1. NbSiC2 (space group P63mc, No. 186): PET-OMAD-S (machine-learned potential) lowest zone-center optical phonon frequency (negative if imaginary) 66.80 1/cm
2. ordered Cd0.75Zn0.25S0.25Se0.75 (space group Cm, No. 8): HSE06@PBE calculated band gap 1.5 eV
3. PbGa2O4 (space group Cc, No. 9): PBE unit-cell edge length a 5.342 Å, lattice constant b 9.530 Å, unit-cell parameter c 8.725 Å, calculated density 6.141 g/cm^3, average nearest-neighbour interatomic distance 1.926 Å, conventional unit cell angle β 90.01 °
4. MgZnSe2 (space group Cm), -2.4% uniaxial strain along [001]: GLLB-SC hole effective mass m_h* harmonically averaged over directions 0.498 mₑ
5. ScAl5N6 (space group R3, No. 146), +2% equibiaxial strain in (11-20): PBE calculated E_g (direct) 4.056 eV
6. Zr5C2N3 (space group R-3m, No. 166): MACE-MPA-0 (machine-learned potential) ΔE_f -1.4 eV/atom
7. HfN (space group Fm-3m, No. 225), same cell size and shape as InN: LDA density of states within about 0.2 eV of the Fermi energy 0.353 states/eV per atom, ⟨v_F⟩ 9.766 10⁵ m/s
8. NiCu2Al (space group F-43m, No. 216): WC density of states within about 0.2 eV of the Fermi energy 0.398 states/eV per atom, ⟨v_F⟩ 8.125 10⁵ m/s